Calculated properties

[HSE] Sn7C (Pmm2, no. 25), uniaxial [001] strain of -0.75% (remark: without LO-TO splitting): highest Γ-point phonon frequency = 527 1/cm